Calculations on the reaction RhCl3* → RhCl2* + Cl* on Rh(111) precovered with 9.9 Si per nm² (1.01 nm² cell) with optB88-vdW//rev-vdW-DF2 (remark: the same calculation in rev-vdW-DF2 missed its lab check on clean surfaces' barriers) yield an E_a,app (from the gas-phase reactant) of -6.20 eV.